First-principles data

We ran r²SCAN+rVV10//rev-vdW-DF2 on the reaction Hf(MeCp)(NH)* + H* → Hf(NH)* + MeCpH* on Hf/N-terminated HfN(100) (MeCpH: 1-methylcyclopentadiene) (remark: this method puts whole depositions too far uphill) and found that its ΔE_rxn (species adsorbed separately) is 1.82 eV.

We ran rev-vdW-DF2 on the reaction H2* → 2 H* on Mo(110) precovered with 1.7 PhMe per nm² (surface cell area 1.75 nm²) (remark: not checked against measurements; the search may have missed a lower arrangement of the layer) and found that its ΔE_rxn (species adsorbed separately) is -1.11 eV.

We ran optB88-vdW//rev-vdW-DF2 on the reaction Ru(acac)2(CO)2* → Ru(acac)(CO)2* + acac* on Al/Ru-terminated RuAl(110) (acac: acetylacetonate) (remark: this method puts whole depositions too far uphill) and found that its ΔE_rxn (species adsorbed separately) is -1.52 eV.

When *Al(CH3)2Cl → *Al(CH3)2 + *Cl over Rh(100) is calculated with rev-vdW-DF2 (remark: this method puts whole depositions too far uphill), the ΔE_rxn (species adsorbed separately) is -0.24 eV.

When *CH2C(O)CHC(CH2)O → *CH2C(O)CHC(CH)O + *H over Ir(100) is calculated with RPBE//rev-vdW-DF2 (remark: not checked against measurements), the ΔE_rxn (species adsorbed separately) is -0.08 eV.

When the reaction PtO(Cp)* → PtO* + (Cp)* on Pt(111) is calculated with rev-vdW-DF2 (remark: this method puts whole depositions too far uphill; an adsorbate's ring lies on the surface, and has nearly left its metal), the ΔE_rxn (species adsorbed separately) is -0.30 eV.

We ran optB88-vdW//rev-vdW-DF2 on the reaction SiH3Cl* → SiH2Cl* + H* on Ni/Si-terminated NiSi(111) precovered with 1.9 dmap per nm² (1.54 nm² cell, dmap: 1-dimethylamino-2-propoxide) (remark: not checked against measurements; the layer rearranges into a lower form than its reference; the layer has a lower arrangement that the search missed) and found that its ΔE_rxn (species adsorbed separately) is -0.94 eV.

When the reaction O-H* + Sn(hmds)2 → O-Sn(hmds)* + SiMe3(NHSiMe3) (first ligand exchange; hmds = bis(trimethylsilyl)amido) on hydroxylated rutile SnO2 (110) surface with terminal and bridging OH densities of 4.7 and 4.7 nm⁻² respectively (1.29 nm² surface cell) is calculated with RPBE//r²SCAN+rVV10 (remark: not checked against measurements; other bonds change too; sensitive to the slab's thickness), the energy change on going from the separated reactants to the separated products is -0.01 eV, the ΔE_rxn from the separated reactants to the adsorbed products, prior to desorption is 0.97 eV and the desorption energy of the gas-phase product is -0.98 eV.